crystal  space group  system  theory  remark  result
NaB<sub>3</sub>H<sub>8</sub>  Pmn2<sub>1</sub>, orthorhombic  n-type carriers  r²SCAN + spin-orbit coupling  -  thermopower S with 1e+18 carriers/cm³ at 900 K -742 μV/K; thermopower S with 1e+19 carriers/cm³ at 900 K -543 μV/K; thermopower S with 1e+20 carriers/cm³ at 900 K -346 μV/K; thermopower S with 1e+21 carriers/cm³ at 900 K -155 μV/K
CaGeSe2  Pm  electrons  HSE06 + spin-orbit coupling  -  thermopower S with 1e+18 carriers/cm³ at 900 K -531 μV/K; thermopower S with 1e+19 carriers/cm³ at 900 K -339 μV/K; thermopower S with 1e+20 carriers/cm³ at 900 K -165 μV/K
Cu2SiO3  Cmc21  holes  r²SCAN + spin-orbit coupling  -  thermopower S with 1e+18 carriers/cm³ at 900 K 840 μV/K; thermopower S with 1e+19 carriers/cm³ at 900 K 643 μV/K; thermopower S with 1e+20 carriers/cm³ at 900 K 446 μV/K; thermopower S with 1e+21 carriers/cm³ at 900 K 256 μV/K
Ag6MgF8  R-3  electrons  r²SCAN + spin-orbit coupling  The undoped crystal's own electrons and holes change the coefficient by 10 μV/K or more up to 10¹⁸ per cm³ at 900 K, and the second set's often at heavier doping and lower temperature too. Those values hang on the gap, and on giving electrons and holes the same relaxation time. r2SCAN usually makes a gap too narrow. HSE06 gives these bands a gap of 2.28 eV  thermopower S with 1e+18 carriers/cm³ at 900 K -486 μV/K; thermopower S with 1e+19 carriers/cm³ at 900 K -353 μV/K; thermopower S with 1e+20 carriers/cm³ at 900 K -170 μV/K